DFT results

optB88-vdW gives FeC4O4 (space group Ibam) (uniaxial [100] strain of +1%) a computed energy band gap of 2.1 eV.
vdW-DF-cx predicts that Mg2Cd3ZnO6 (space group P2/m) (uniaxial [010] strain of -1%) has a computed energy band gap of 0.3 eV.